Calculated properties

We ran DFT-r2SCAN on ferroelectric strontium bismuth tantalate and found that its max. principal κL (300 K, BTE, r2SCAN) is 2.08 W m⁻¹ K⁻¹.
We ran DFT-r2SCAN on antiperovskite Ca3NSb and found that its max. principal κL (300 K, BTE, r2SCAN) is 6.62 W m⁻¹ K⁻¹.
We ran DFT-r2SCAN on BiLaO3 (R3c, no. 161) and found that its max. principal κL (300 K, BTE, r2SCAN) is 2.70 W m⁻¹ K⁻¹.
We ran DFT-r2SCAN on Na2O4SnZn (Pc, no. 7) (temperature: 300, grain: 20) and found that its max. principal κL (300 K, BTE, r2SCAN) is 7.49 W m⁻¹ K⁻¹, its isotopically pure average lattice thermal conductivity at 300 K (r2SCAN, BTE) is 6.79 W m⁻¹ K⁻¹, its fractional four-phonon contribution to the inverse lifetime of heat-carrying phonons at 300 K from Boltzmann transport theory at the r2SCAN level is 8.2 %, its phonon mean free path at which the normalized cumulative κL reaches 0.5 (BTE with r2SCAN, T = 300 K) is 48.5 nm, its κph,a (300 K, r2SCAN BTE) is 7.38 W m⁻¹ K⁻¹ and its phonon thermal conductivity along b at 300 K from r²SCAN Boltzmann transport calculations is 5.71 W m⁻¹ K⁻¹.
When Ba3Hf2O7 (I4/mmm) is calculated with DFT-r2SCAN, the max. principal κL (300 K, BTE, r2SCAN) is 5.06 W m⁻¹ K⁻¹.
We ran DFT-r2SCAN on GaLa3O6 (Cmc2_1, no. 36) and found that its max. principal κL (300 K, BTE, r2SCAN) is 4.17 W m⁻¹ K⁻¹.
We ran DFT-r2SCAN on ν-dysprosium borate and found that its max. principal κL (300 K, BTE, r2SCAN) is 4.17 W m⁻¹ K⁻¹.
When As2CuGa3Te2 (P-4m2, no. 115) is calculated with DFT-r2SCAN, the max. principal κL (300 K, BTE, r2SCAN) is 15.29 W m⁻¹ K⁻¹.